Task: estimate the GGA-PBEsol result for CrB-type manganese monoboride.
Answer: plasma frequency of the majority-spin carriers 2.9 eV, density of states at the Fermi energy in the majority spin channel 0.30 per eV per atom, EPC constant λ (majority spin) 0.27, spin-resolved λtr for the majority channel 0.32, Drude plasma energy ħω_p in the minority-spin channel 3.2 eV and minority-spin DOS at EF 0.26 per eV per atom